Calculated properties

[r²SCAN] YSc2ZrO (P4/mmm): average Bader volume per Y atom = 19.0 Å³, average Bader volume per Sc atom = 15.4 Å³, average Bader volume per Zr atom = 37.5 Å³, average Bader volume per O atom = 13.0 Å³
[r²SCAN] MgCr2Pd8 (C2/m): average Bader volume per Mg atom = 5.4 Å³, average Bader volume per Cr atom = 10.8 Å³, average Bader volume per Pd atom = 17.1 Å³
[r²SCAN] A15 V3Al: average Bader volume per V atom = 13.7 Å³, average Bader volume per Al atom = 15.7 Å³
[r2SCAN+rVV10] TeSe2 (R-3m): average Bader volume per Te atom = 22.1 Å³, average Bader volume per Se atom = 31.0 Å³